Simulation summary

tetragonal Sc5In2Al intermetallic (space group I4/mmm), (100) face, 4.5-Å-thick slab by r2SCAN+D3(BJ)-ATM → surface formation energy 1.19 J m⁻²
monoclinic Mg3PdIn intermetallic (space group C2/m), (110) face, 8.3-Å-thick slab by DFT-PBEsol → surface formation energy 0.89 J m⁻²
monoclinic C2N3Ti8 (space group C2/m), (110) face, 15.3-Å-thick slab by DFT-HSE06 (remark: doubtful: it includes the strain energy of another functional's geometry) → surface formation energy 2.57 J m⁻²
orthorhombic barium strontium chloride (Ba2SrCl6) (space group Immm), (100) face, 10.1-Å-thick slab by PET-OMat-S (machine-learned potential) → surface formation energy 0.23 J m⁻²
tetragonal V4WIr5 intermetallic (space group P4/mmm), (101) face, 10.8-Å-thick slab by PET-MAD-S 1.6 (machine-learned potential) (remark: doubtful: the cells may differ in a second way, such as a distortion that only some of them made, so their differences needn't come from the stated change) → surface formation energy 2.95 J m⁻²
RuRh4Al5 (space group P4/mmm), (101) surface, 5.8 Å film by DFT-r2SCAN → surface formation energy 2.83 J m⁻²
cubic calcium hexafluorotitanate (space group Fm-3m), (110) face, 11.6-Å-thick slab by PET-MAD-S 1.6 (machine-learned potential) → surface formation energy 0.57 J m⁻²
cubic Rb3Bi (space group Fm-3m), (110) surface, 6.3 Å film by AM05 → surface formation energy 0.21 J m⁻²
MgScZr2 (space group P4mm), (110) surface, 8.9 Å film by PET-MAD-S 1.6 (machine-learned potential) → surface formation energy 1.35 J m⁻²
Ga3PAs2 (space group C2), (100) surface, 5.9 Å film by DFT-r2SCAN → surface formation energy 0.85 J m⁻²
tetragonal magnesium zirconium antimonide (MgZrSb) (space group P4/nmm), (001) face, 14.7-Å-thick slab by SevenNet-0 (machine-learned potential) → surface formation energy 0.34 J m⁻²
tetragonal yttrium fluorosulfide, (100) face, 9.3-Å-thick slab by DFT-r2SCAN → surface formation energy 0.90 J m⁻²
tetragonal titanium iridium cobalt germanide (TiIrCoGe) (space group I-4m2), (100) face, 7.7-Å-thick slab by mBEEF (remark: doubtful: it includes the strain energy of another functional's geometry) → surface formation energy 2.50 J m⁻²
VCr (space group Imma), (110) surface, 4.7 Å film by DFT-PBEsol → surface formation energy 3.45 J m⁻²
Cs2TeCl4Br2 (space group I4/mmm), (100) surface, 11.3 Å film by rSCAN (remark: doubtful: it includes the strain energy of another functional's geometry) → surface formation energy 0.09 J m⁻²
orthorhombic Sc6FeZn5 intermetallic (space group Immm), (001) face, 6.9-Å-thick slab by DFT-r2SCAN → surface formation energy 1.41 J m⁻²